Within WC, InCuO2 [P4mm] is found to have a density of states within about 0.2 eV of the Fermi energy of 0.353 states/eV per atom and a mean magnitude of the group velocity on the Fermi surface of 4.982 10⁵ m/s.
Within PBEsol, Ni4PtFe3 [R-3m] ((0001) in-plane biaxial strain of +0.75%) is found to have a density of states within about 0.2 eV of the Fermi energy of 1.002 states/eV per atom, a spin polarisation near the Fermi level of -67.94 %, a max. atomic spin moment ms of 2.648 Bohr magnetons, an energy relative to the unstrained structure of 1.488 meV per atom and an average in-plane stress (σxx + σyy)/2 (tensile > 0) of 3.250 GPa.
Zn4P2S [P4/mmm] was studied in PBEsol (remark: doubtful), where its density of states within about 0.2 eV of the Fermi energy equals 0.289 states/eV per atom.
Ge2SiC2 [R3m] was studied in PBEsol, where its density of states within about 0.2 eV of the Fermi energy equals 0.252 states/eV per atom.